Calculated properties

r²SCAN predicts that MgPb3S3Se in No. 160 (+4.5% isotropic strain within the (0001) plane) has a relative change in the (0001) interplanar spacing of -4.237 %.
r²SCAN predicts that Hf2CAs in No. 194 (-2% isotropic strain within the (0001) plane) has a relative change in the (0001) interplanar spacing of 1.502 %.
HSE predicts that SrB2PtO6 in No. 148 (-1.2% isotropic strain within the (0001) plane) has a relative change in the (0001) interplanar spacing of 1.560 %.
r²SCAN predicts that Hg3S2Se in No. 186 (+2% isotropic strain within the (0001) plane) has a relative change in the (0001) interplanar spacing of -1.776 %.
HSE06+D3 predicts that In7GaTe3Se5 in No. 156 (+3% isotropic strain within the (0001) plane) has a relative change in the (0001) interplanar spacing of -2.193 %.
r²SCAN predicts that Hf2TaCo9 in No. 166 (+2.25% isotropic strain within the (0001) plane) has a relative change in the (0001) interplanar spacing of -1.665 %.
r²SCAN gives In3Al2N2P3 in No. 160 (-3% isotropic strain within the (0001) plane) a relative change in the (0001) interplanar spacing of 1.709 %.
HSE gives ScBiS3 in No. 161 (-1% isotropic strain within the (0001) plane) a relative change in the (0001) interplanar spacing of 1.001 %.
r²SCAN gives Hf2Zr2Al3 in No. 191 (-1% isotropic strain within the (0001) plane) a relative change in the (0001) interplanar spacing of 0.554 %.
GGA-PBEsol gives NiCo6Ge in No. 187 (+0.75% isotropic strain within the (0001) plane) a relative change in the (0001) interplanar spacing of -0.501 %.
HSE06+D3 gives SnPt4S3Se7 in P3m1 (-1.5% biaxial strain in the (0001) plane) a relative change in the (0001) interplanar spacing of 3.138 %.
r²SCAN predicts that RuCo3Ni3 in No. 160 (+0.75% isotropic strain within the (0001) plane) has a relative change in the (0001) interplanar spacing of -0.424 %.
r²SCAN predicts that BC2V6 in No. 148 (+0.5% isotropic strain within the (0001) plane) has a relative change in the (0001) interplanar spacing of -0.206 %.
r²SCAN gives Ba2CoB2O6 in No. 166 (+1.2% isotropic strain within the (0001) plane) a relative change in the (0001) interplanar spacing of -1.053 %.
r2SCAN+rVV10 predicts that TiMoSe2Te2 in No. 156 (+1.6% isotropic strain within the (0001) plane) has a relative change in the (0001) interplanar spacing of -0.847 %.
HSE predicts that MnCr2SiSe6 in R3 (+2% biaxial strain in the (0001) plane) has a relative change in the (0001) interplanar spacing of -1.619 %.